Compound & Symmetry & Theory & Remark & Result \\
\hline
monoclinic molybdenum triboride & C2/m, no. 12 & PET-OMat-S (machine-learned potential) & - & arithmetic mean of the Voigt and Reuss shear moduli 187.4 GPa; VRH Young's modulus 457.1 GPa; Poisson's ratio ν$_H$ in the Hill approximation 0.220; v$_L$ (polycrystal) 9.179 km s⁻¹; polycrystalline transverse sound velocity 5.501 km s⁻¹; elastic-constant Debye temperature T$_D$ 884.1 K \\
InAl4As2Sb3 & Cm & DFT (PBEsol) & - & arithmetic mean of the Voigt and Reuss shear moduli 30.09 GPa; VRH Young's modulus 76.78 GPa; Poisson's ratio ν$_H$ in the Hill approximation 0.276; empirical Vickers hardness estimate 4.544 GPa; v$_L$ (polycrystal) 4.657 km s⁻¹ \\
trigonal ordered AlP$_{0.875}$As$_{0.125}$ & P3m1, no. 156 & PET-OMat-S (machine-learned potential) & - & arithmetic mean of the Voigt and Reuss shear moduli 45.38 GPa; VRH Young's modulus 114.4 GPa; elastic constant C$_{11}$ 145.7 GPa; elastic constant C$_{12}$ 55.61 GPa; elastic constant C$_{13}$ 37.34 GPa; elastic constant C$_{33}$ 165.1 GPa \\
monoclinic F$_6$SrTe & C2/m, no. 12 & SevenNet-l3i5 (machine-learned potential) & doubtful & arithmetic mean of the Voigt and Reuss shear moduli 16.92 GPa; VRH Young's modulus 44.48 GPa; Poisson's ratio ν$_H$ in the Hill approximation 0.315; v$_L$ (polycrystal) 4.625 km s⁻¹; polycrystalline transverse sound velocity 2.405 km s⁻¹; elastic-constant Debye temperature T$_D$ 280.3 K \\
trigonal CdPb$_2$SSe$_2$ & P-3m1, no. 164 & PET-OMat-S (machine-learned potential) & - & arithmetic mean of the Voigt and Reuss shear moduli 19.61 GPa; VRH Young's modulus 52.24 GPa; elastic constant C$_{11}$ 75.35 GPa; elastic constant C$_{12}$ 40.68 GPa; elastic constant C$_{13}$ 40.22 GPa; elastic constant C$_{33}$ 74.47 GPa \\
cubic ordered Mg$_{0.75}$Hg$_{0.25}$S & P-43m, no. 215 & PET-OMAD-S (machine-learned potential) & - & arithmetic mean of the Voigt and Reuss shear moduli 16.52 GPa; VRH Young's modulus 45.18 GPa; elastic constant C$_{11}$ 69.43 GPa; elastic constant C$_{12}$ 50.70 GPa; elastic constant C$_{44}$ 24.14 GPa; Poisson's ratio ν$_H$ in the Hill approximation 0.368 \\
trigonal HgSSe$_2$Zn$_2$ & P3m1, no. 156 & PBEsol+D3 & - & arithmetic mean of the Voigt and Reuss shear moduli 17.08 GPa; VRH Young's modulus 47.21 GPa; elastic constant C$_{11}$ 90.68 GPa; elastic constant C$_{12}$ 52.28 GPa; elastic constant C$_{13}$ 49.00 GPa; elastic constant C$_{33}$ 120.2 GPa \\
rhombohedral CaLa$_2$O$_6$Zr & R3, no. 146 & r2SCAN meta-GGA & - & arithmetic mean of the Voigt and Reuss shear moduli 57.32 GPa; VRH Young's modulus 147.1 GPa; elastic constant C$_{11}$ 239.3 GPa; elastic constant C$_{12}$ 117.1 GPa; elastic constant C$_{13}$ 64.39 GPa \\
trigonal Mg$_2$S$_3$Sr & P-3m1, no. 164 & PET-OMAD-S (machine-learned potential) & - & arithmetic mean of the Voigt and Reuss shear moduli 41.54 GPa; VRH Young's modulus 103.0 GPa; elastic constant C$_{11}$ 115.6 GPa; elastic constant C$_{12}$ 40.28 GPa; elastic constant C$_{13}$ 38.41 GPa; elastic constant C$_{33}$ 126.6 GPa \\
trigonal Al$_2$As$_4$BIn & P3m1, no. 156 & DFT (PBEsol) & - & arithmetic mean of the Voigt and Reuss shear moduli 35.08 GPa; VRH Young's modulus 90.63 GPa; elastic constant C$_{11}$ 114.2 GPa; elastic constant C$_{12}$ 51.50 GPa; elastic constant C$_{13}$ 38.15 GPa; elastic constant C$_{33}$ 175.3 GPa \\
monoclinic ordered InTe$_{0.25}$Se$_{0.5}$S$_{0.25}$ & Cm, no. 8 & rVV10 & - & arithmetic mean of the Voigt and Reuss shear moduli 13.38 GPa; VRH Young's modulus 34.35 GPa; Poisson's ratio ν$_H$ in the Hill approximation 0.284 \\
trigonal BaBiO$_6$Sb & P312, no. 149 & PET-OMat-S (machine-learned potential) & - & arithmetic mean of the Voigt and Reuss shear moduli 35.22 GPa; VRH Young's modulus 91.55 GPa; highest zone-center phonon frequency of the computed cell 600.0 1/cm; mixing enthalpy with respect to P-31m BaSb$_2$O$_6$ and P-31m BaBi$_2$O$_6$ 3.174 meV atom⁻¹; Poisson's ratio ν$_H$ in the Hill approximation 0.300; v$_L$ (polycrystal) 4.533 km s⁻¹ \\
CoCuPd8 & Cmmm & PET-OMat-S (machine-learned potential) & - & arithmetic mean of the Voigt and Reuss shear moduli 55.10 GPa; VRH Young's modulus 148.2 GPa; Poisson's ratio ν$_H$ in the Hill approximation 0.344; v$_L$ (polycrystal) 4.579 km s⁻¹; polycrystalline transverse sound velocity 2.230 km s⁻¹; elastic-constant Debye temperature T$_D$ 305.2 K \\
tetragonal Al$_2$Mo$_2$Ti & P4/mbm, no. 127 & MACE-MPA-0 (machine-learned potential) & - & arithmetic mean of the Voigt and Reuss shear moduli 83.79 GPa; VRH Young's modulus 222.4 GPa; elastic constant C$_{11}$ 278.2 GPa; elastic constant C$_{12}$ 185.3 GPa; elastic constant C$_{13}$ 167.4 GPa; elastic constant C$_{33}$ 333.9 GPa \\
orthorhombic Al$_2$InP$_2$Sb & Imm2, no. 44 & DFT (PBEsol) & - & arithmetic mean of the Voigt and Reuss shear moduli 34.28 GPa; VRH Young's modulus 87.99 GPa; Poisson's ratio ν$_H$ in the Hill approximation 0.283; empirical Vickers hardness estimate 5.176 GPa; v$_L$ (polycrystal) 5.336 km s⁻¹ \\
rhombohedral ordered Hg$_{0.75}$Cd$_{0.25}$Se$_{0.5}$Te$_{0.5}$ & R3m, no. 160 & PET-MAD-S 1.6 (machine-learned potential) & - & arithmetic mean of the Voigt and Reuss shear moduli 12.08 GPa; VRH Young's modulus 33.06 GPa; elastic constant C$_{11}$ 62.27 GPa; elastic constant C$_{12}$ 32.32 GPa; elastic constant C$_{13}$ 30.10 GPa; elastic constant C$_{33}$ 66.48 GPa \\
rhombohedral ordered Hg$_{0.75}$Zn$_{0.25}$Se$_{0.5}$Te$_{0.5}$ & R3m, no. 160 & PET-MAD-S 1.6 (machine-learned potential) & - & arithmetic mean of the Voigt and Reuss shear moduli 14.41 GPa; VRH Young's modulus 38.96 GPa; elastic constant C$_{11}$ 63.36 GPa; elastic constant C$_{12}$ 32.25 GPa; elastic constant C$_{13}$ 30.88 GPa; elastic constant C$_{33}$ 81.13 GPa \\
rhombohedral AlLuN$_4$Sc$_2$ & R3m, no. 160 & DFT (PBEsol) & - & arithmetic mean of the Voigt and Reuss shear moduli 145.8 GPa; VRH Young's modulus 355.7 GPa; elastic constant C$_{11}$ 414.1 GPa; elastic constant C$_{12}$ 122.3 GPa; elastic constant C$_{13}$ 96.56 GPa; elastic constant C$_{33}$ 447.5 GPa \\
monoclinic BaNbO$_6$Sb & Cm, no. 8 & HISS & - & arithmetic mean of the Voigt and Reuss shear moduli 44.76 GPa; VRH Young's modulus 115.7 GPa; highest zone-center phonon frequency of the computed cell 896.0 1/cm; mixing enthalpy with respect to C2/m BaNb$_2$O$_6$ and C2/m BaSb$_2$O$_6$ 22.82 meV atom⁻¹; Poisson's ratio ν$_H$ in the Hill approximation 0.292; v$_L$ (polycrystal) 5.370 km s⁻¹ \\
orthorhombic CdCu$_2$S$_2$Se$_2$Sn & Fmm2, no. 42 & PET-OMat-S (machine-learned potential) & - & arithmetic mean of the Voigt and Reuss shear moduli 21.62 GPa; VRH Young's modulus 57.61 GPa; Poisson's ratio ν$_H$ in the Hill approximation 0.332; v$_L$ (polycrystal) 4.094 km s⁻¹; polycrystalline transverse sound velocity 2.052 km s⁻¹; elastic-constant Debye temperature T$_D$ 239.4 K \\
tetragonal Br$_4$Cl$_2$Cs$_2$Ti & I4/mmm, no. 139 & PET-OMat-S (machine-learned potential) & - & arithmetic mean of the Voigt and Reuss shear moduli 4.16 GPa; VRH Young's modulus 10.71 GPa; elastic constant C$_{11}$ 13.98 GPa; elastic constant C$_{12}$ 4.12 GPa; elastic constant C$_{13}$ 6.45 GPa; elastic constant C$_{33}$ 13.56 GPa \\
rhombohedral Ga$_2$H$_6$Ra & R3m, no. 160 & PET-MAD-S 1.6 (machine-learned potential) & - & arithmetic mean of the Voigt and Reuss shear moduli 7.47 GPa; VRH Young's modulus 19.40 GPa; elastic constant C$_{11}$ 33.82 GPa; elastic constant C$_{12}$ 24.42 GPa; elastic constant C$_{13}$ -0.87 GPa; elastic constant C$_{33}$ 34.99 GPa \\
LuCuNO & P4/mmm & PET-OMat-S (machine-learned potential) & - & arithmetic mean of the Voigt and Reuss shear moduli 83.96 GPa; VRH Young's modulus 215.2 GPa; elastic constant C$_{11}$ 262.4 GPa; elastic constant C$_{12}$ 86.56 GPa; elastic constant C$_{13}$ 94.60 GPa; elastic constant C$_{33}$ 440.7 GPa \\
monoclinic AsBiPSbTi$_4$ & P2/m, no. 10 & MACE-MPA-0 (machine-learned potential) & - & arithmetic mean of the Voigt and Reuss shear moduli 40.14 GPa; VRH Young's modulus 105.0 GPa; Poisson's ratio ν$_H$ in the Hill approximation 0.308; v$_L$ (polycrystal) 4.601 km s⁻¹; polycrystalline transverse sound velocity 2.422 km s⁻¹; elastic-constant Debye temperature T$_D$ 301.9 K \\